Crystal, Space group, Case, Functional, Remark, Result
In2GaAs2Sb, P-3m1, "(10-10) face, 10.2 Å film", vdW-DF2, -, workfunction 4.05 eV
half-Heusler TiNiGe, F-43m, "(110) face, 9.9 Å film", HSE06, -, calculated E_gap 0.35 eV
CaMg6Y2, P6/mmm, "(10-10) face, 15.6 Å film", HSE06, doubtful: it includes the strain energy of another functional's geometry, specific surface energy 0.92 J/m2
ScHf2Al3, Imma, -, rev-vdW-DF2, -, DOS near E_F (about ±0.4 eV) 0.750 states/eV per atom
Cu8Zn4Al7Ga, Fmm2, -, r²SCAN, -, DOS near E_F (about ±0.4 eV) 0.249 states/eV per atom; enthalpy of mixing ΔH_mix from the Pmmn end members Cu2ZnAl2 and Cu2ZnGa2 -2.388 meV atom⁻¹
Sc2Au3Ag, -, "(110) film, about 12 Å thick, with Zn for the outermost Ag", SG4, -, workfunction 4.13 eV
TiV4Cr, C2/m, "(010) surface, 10.4 Å film", HSE06, -, workfunction 4.71 eV
WV3Se8, Cm, "sheet, 1 layer", HSE06+D3(BJ), doubtful: it includes the strain energy of another functional's geometry, ΔH_f -0.61 eV atom⁻¹
Sr2MgRhO6, I4/m, "(100) face, 11.0 Å film", PBEsol, not the ground state; doubtful, specific surface energy 1.19 J/m2
SrMgLaIn, -, "film, in (110) orientation,, about 14 Å thick", HSE06, -, calculated E_gap 0.00 eV
HfZr3Nb, P-1, "(010) surface, 21.0 Å film", r²SCAN, -, specific surface energy 1.70 J/m2
AsTe2, -, "(0001) film, about 11 Å thick, with S for the outermost Te", LDA, doubtful, DOS near E_F (about ±0.2 eV) 0.427 states/eV per atom
BaAg2In2, Cmme, "Cs_Ba, 1 in 6", PET-OMat-S (machine-learned potential), doubtful: it relaxed to a cell whose proportions differ from the given one's by over 8%, ΔE_sub 1.50 eV
ZrNiBi, F-43m, -, r2SCAN+rVV10, -, DOS near E_F (about ±0.4 eV) 0.671 states/eV per atom
Ti8PdSi2Sb4, C2, "neutral O_i, 30-atom cell", MS-B86bl, -, DOS near E_F (about ±0.4 eV) 0.727 states/eV per atom
Fe4Pt4Ni, I4/mmm, -, PBEsol, -, magnetization M 1.47 Bohr magnetons per atom
MnPt5, Cmmm, -, PBEsol+DMFT, -, largest long-lived d-shell local moment in the paramagnetic state 3.907 μ_B; highest instantaneous on-site magnetic moment of the d electrons 4.017 μ_B
ZnMnAsO, P4mm, "neutral Va_O, 32-atom cell, from the pure elements", PBEsol, -, formation energy E_f 3.33 eV
SrNi6P2, P4/mmm, "neutral Va_Ni (12-fold site), 36-atom cell", r²SCAN, doubtful, M_tot per cell 6.85 μ_B
La2HfRh4Ge3, P-4m2, -, vdW-DF2, -, DOS near E_F (about ±0.4 eV) 0.609 states/eV per atom
In2Al3N5, C2, "neutral Va_N (next to 2 Al and 2 In), 30-atom cell, from the pure elements", r²SCAN, -, formation energy E_f 3.78 eV
rhombohedral perovskite BiAlO3, -, -, LDA, -, calculated widest gap in the density of states around E_F 2.866 eV; calculated HOMO-LUMO gap 2.866 eV
Mg2ScGe, P4/mmm, -, LDA, -, DOS near E_F (about ±0.4 eV) 0.363 states/eV per atom
V3C, Pmmn, "neutral C vacancy, 32-atom cell, C-rich", r2SCAN+D3(BJ)-ATM, doubtful: it includes the strain energy of another functional's geometry, formation energy E_f 2.32 eV